Calculated properties

Task: estimate the PBEsol result for Re2Pd5Cu in I4/mmm, #139.
Answer: N(E) within ~0.4 eV of E_F 1.423 states/eV per atom, electron spin polarization in an energy window around E_F -2.42 % and maximum site-projected spin moment 0.553 μ_B

Q: What does r2SCAN give for the (11-20) surface plane of Ca4N2BrI in R-3m, #166 (t_film = 7.4 Å)?
A: The surface energy is 0.72 J m⁻².

Task: estimate the HSEsol result for the (11-20) surface of RbMgSbBr6 in P312 (7.1 Å film).
Answer: electron affinity 3.44 eV

Q: What does TM give for TlInSe in C2/m, #12?
A: The N(E) within ~0.2 eV of E_F is 0.201 states/eV per atom.

Q: What does MACE-MPA-0 (machine-learned potential) give for a neutral Ru-on-Pt antisite defect (site 1 of 2) in Mo3RuIrPt in Amm2, #38 (vs. pure elements, 36 atoms/cell)?
A: The E_f is 0.43 eV.

Q: What does rVV10 give for a Sn atom occupying a Se lattice site in α-GeSe (substitution level 1/16)?
A: The substitution energy E_sub is 1.86 eV.

Q: What does HSE06 give for the (11-20) surface plane of SrCuGe in P6_3/mmc, #194 (t_film = 6.2 Å)?
A: The N(E) within ~0.2 eV of E_F is 0.347 states/eV per atom.

Task: estimate the PBEsol result for a Pt atom occupying a Ni lattice site (next to 4 Ni and 8 Zn) in FeNi4Zn3 in P4/mmm, #123 (with 6.25% platinum).
Answer: length of lattice vector a 2.615 Å, lattice parameter c 13.44 Å, doped-site bond distance d_avg, averaged over the 12 nearest neighbours 2.584 Å and change in average atomic volume 1.683 %

Q: What does HSE06 give for a Nb atom occupying a Pd lattice site in A15 V3Pd in Pm-3n, #223 (substitution level 1/8)?
A: The N(E) within ~0.4 eV of E_F is 0.726 states/eV per atom.

Q: What does r2SCAN+D4 give for the (110) surface of MgIn2Ga in I-4m2 (8.8 Å film) (remark: doubtful: it includes the strain energy of another functional's geometry)?
A: The surface energy is 0.67 J m⁻².

Task: estimate the LDA result for a (010) slab of VRh5 (slab thickness of about 11 Å).
Answer: work function 5.11 eV

Q: What does rev-vdW-DF2 give for PS2 in P-3m1?
A: The V/N is 17.9 A^3/atom.

Q: What does r2SCAN give for Cs2HfBrCl4I in I4mm, #107?
A: The compression modulus is 11 GPa.

Task: estimate the HSE06 result for an Au atom occupying a Si lattice site in beta-Y2Si2O7 (substitution level 1/6).
Answer: substitution energy E_sub 12.47 eV

Q: What does r2SCAN give for a Sn atom occupying an Al lattice site in PtPd2Al in Fmmm, #69 (substitution level 1/8)?
A: The substitution energy E_sub is 1.03 eV.

Task: estimate the PBEsol+DMFT result for Hf4PdGa in P4/mcc, #124.
Answer: largest long-lived d-shell local moment in the paramagnetic state 0.015 μ_B and maximum instantaneous local moment of a d shell 0.828 μ_B

Q: What does PBEsol give for Pt5InGe in P4/mmm, #123?
A: The N(E) within ~0.4 eV of E_F is 0.473 states/eV per atom.

Task: estimate the MACE-MPA-0 (machine-learned potential) result for Ru3Rh2CoAl6 in Immm, #71.
Answer: compression modulus 208 GPa

Q: What does r2SCAN give for the (010) surface of BaIn2Ga in Amm2 (10.1 Å film)?
A: The work function is 3.50 eV.

Task: estimate the HSE06 result for a S atom occupying a Se lattice site (site 1 of 2) in a sheet of Sb2Se3 (substitution level 1/18).
Answer: computed max. energy gap near E_F 1.718 eV and computed energy gap between occupied and unoccupied states 1.718 eV

Task: estimate the PBEsol result for the (110) surface plane of CoFe in Pm-3m, #221 (t_film = 4.0 Å).
Answer: net spin moment 2.26 μB/atom

Task: estimate the LC-ωPBE result for a Hg atom occupying an Al lattice site in sodalite-type Ca4Al6O13 (substitution level 1/12).
Answer: net μ_spin per cell 1 μ_B and maximum site-projected spin moment 0.180 μ_B

Q: What does SevenNet-0 (machine-learned potential) give for a neutral B interstitial in MgAgSn in I4/mmm (30-atom cell, from the pure elements)?
A: The E_f is 1.46 eV.

Q: What does HSE06+D3 give for a sheet of Cu2SnCl6 in R3 (2 layers)?
A: The cleavage energy is 0.19 J m⁻².